crystal	symmetry	system	theory	remark	conduction-band effective mass [m_e]	observed
ScTaO4 (scandium tantalate)	No. 119	-	PBE	-	0.50	-
defect chalcopyrite mercury thiogallate	-	+2% strain applied along the [001] axis	PBEsol	-	0.18	-
Au3NbSe4	No. 215	-	r2SCAN	-	0.22	-
cubic cesium lead bromide	No. 221	[001]–[110] shear strain: +0.75%	PBE+SOC	-	0.12	-
AgH4GaO4	No. 10	-	PBE+D3(BJ)	-	0.36	-
β-quartz silica	-	+3% strain along [0001], no Poisson relaxation	PBEsol	-	0.51	SiO2 (amorphous): electron mass 0.5 m_e (film, tunnelling effective mass, thermally grown thin oxide, Fowler-Nordheim tunnelling)
ordered Ba0.5Sr0.5TiO3	No. 123	biaxially strained by +2.4% in the (100) plane	revPBE	-	0.65	-
ordered PbS0.75Te0.25	No. 8	-	PBEsol	-	0.44	-
ordered Sc0.75In0.25N	No. 166	-3% strain applied along the [0001] axis	PBEsol	-	0.43	-
ordered Ge0.25Si0.75O2	No. 12	biaxially strained by +1% in the (001) plane	PBEsol	-	0.43	-
AlBN2	No. 156	at a pressure of 20 GPa	PBE	-	0.66	-
half-Heusler TaFeSb	-	-	LDA	-	0.34	-
GeBi3SbTe7	No. 156	-	LDA	doubtful: the gap is so narrow that the bands may be inverted	0.09	-
Ba3ZrTi2O9	No. 123	biaxially strained by +3% in the (100) plane	PBEsol	-	0.65	-
Cd3Be3SSe5	No. 156	-4.5% (0001) biaxial strain, out-of-plane dimension fixed	PBE	-	0.15	-
ordered Ge0.5Si2.5N4	No. 6	+3% strain applied along the [010] axis	GFN1-xTB (tight binding)	-	0.85	-
ScN (scandium nitride)	No. 194	biaxially strained by +0.75% in the (0001) plane	PBE	-	0.37	-
KO3Cl	No. 62	-	r2SCAN	-	2.77	-
Cs2LiGaCl6	No. 225	-	PBE	-	0.49	-
BaCd2P2	P-3m1	-0.5% biaxial strain in the (11-20) plane	WC	-	0.06	-
ordered Ta1.5Nb0.5O5	No. 25	biaxially strained by +1.5% in the (001) plane	GLLB-SC	-	0.77	-
h-boron nitride	No. 194	biaxially strained by -3% in the (0001) plane	rev-vdW-DF2	-	0.53	-
LuYAl2O6	No. 155	-	LAK	-	1.17	-
ordered Hf0.5Zr0.5O2	No. 7	at a pressure of 4.5 GPa	r2SCAN	-	1.41	-